First-principles data

Calculations on interstitial N next to interstitial O in 4H-SiC (space group P63mc) (4H polytype, charge 0, spin 1/2, about Cs symmetry, nucleus: C with 4 Si at 1.84 to 1.91 Å, 2.67 Å from the atom with the most spin, mean of 2 alike) with r2SCAN on HSE06 geometries (remark: this charge is never the stable one; in a test radical the isotropic part was over 25% off the all-electron value) yield an isotropic ¹³C hyperfine coupling constant of 13.6 MHz and an axial component b of the carbon-13 hyperfine tensor (A∥ = a + 2b) of 2.35 MHz.